DFT results

Crystal & Case & Theory & Remark & E_seg at the most favorable segregation site, relative to a substitutional site in bulk W (negative if bound) [eV] \\
\hline
Ta at the Σ5 (210)[001] symmetric tilt grain boundary in bcc W & one solute atom per 0.90 nm² & DFT (PBEsol) & the same calculation in r2SCAN missed its lab check & -0.28 \\